DFT results

Compound	Symmetry	Case	Method	Remark	Magnetic moment per atom [μB per atom]
Co2FePd5 intermetallic	#139	-	HSEsol	-	1.18
MnReRh4Al6 intermetallic	#139	-	revTPSS	-	0.26
NiPd2Zn	Fm-3m	-	LAK	-	0.24
RuPtNi2Ge2	P4mm	-	HSE12s	-	0.33
Cs2NaFeCl6 double perovskite	Fm-3m	+0.75% shear strain between [001] and [110]	hybrid DFT (HSE06)	-	0.50
Hf2CrN3	Immm	-0.75% biaxial strain in the (001) plane	DFT-PBEsol	-	0.35
VTi2Se6 (vanadium titanium selenide)	#148	-	HSE06+D3(BJ)	-	0.15
BaCrNiAs2	I-4m2	at 8 GPa	optPBE-vdW	-	0.39
MnNiPdO6 (manganese nickel palladium oxide)	#149	-	rVV10	-	0.33
Hf4CoAg intermetallic	#123	-	PBEsol+SOC	-	0.08
CrCu3As2 (chromium copper arsenide)	#115	-	DFT (r2SCAN)	-	0.41
MnSn2 intermetallic	#58	-	DFT (r2SCAN)	not the ground state	1.11
MnZn12 intermetallic	#204	-	hybrid DFT (HSE06)	-	0.31
PdNi2Al intermetallic	#123	uniaxially strained by -0.5% along [001]	hybrid DFT (HSE06)	-	0.32
CrC	Fm-3m	-	hybrid DFT (HSE06)	-	1.00
VPt2S6	C2/m	-	DFT (LDA)	-	0.11